{"formula": "adsorbate-free Mo (110) facet", "case": "surface Mo atom (bonded to 10 Mo, and to 2 C of the adsorbate; level with the adsorbate-free surface's top heavy atom; one of 2 alike) beside intact adsorbed MgCp2, surface concentration Γ = 0.89 nm⁻²", "xc": "RPBE ΔSCF on r2SCAN+rVV10 geometries", "remark": "its lab check passed, but had no case like this; partly dissociated, with a bond stretched by over 18%", "core-level Mo 3d5/2 binding energy (from the Fermi level, calibrated to one measured line) [eV]": 227.63, "core-level Mo 3d5/2 binding-energy shift (relative to the substrate's own line) [eV]": -0.27}
{"formula": "pristine β-Si3N4(0001)", "case": "Mo atom (in C5MoO5; bonded to 5 C, and to N and Si of the surface) of reacted Mo(CO)6 (split into C5MoO5 (on N and Si) and CO (on N and Si)), surface concentration Γ = 0.67 nm⁻²", "xc": "HSE06 ΔSCF on r2SCAN+rVV10 geometries", "remark": "its lab check passed, but had no case like this; the surface is metastable, as it has a lower form; its calibration, in a metal, may not carry over; other products may be lower; less sure for a transition metal in a compound", "core-level Mo 3d5/2 binding energy (from the vacuum level of the adsorbate-free surface, calibrated to one measured line) [eV]": 234.19}
{"formula": "CoSi2(111) without adsorbates, its outer trilayer consisting of one Co plane between two Si planes", "case": "Mo atom (in Cl2MoO; bonded to O and 2 Cl, and to 3 Si and 2 Co of the surface) of reacted MoOCl4 (split into Cl2MoO (on Co and Si), Cl (on Si) and Cl (on Co and Si)), surface concentration Γ = 0.91 nm⁻²", "xc": "r2SCAN ΔSCF on r2SCAN+rVV10 geometries", "remark": "its lab check passed, but had no case like this; its calibration, in a metal, may not carry over; other products may be lower; less sure for a transition metal in a compound", "core-level Mo 3d5/2 binding energy (from the Fermi level, calibrated to one measured line) [eV]": 228.43}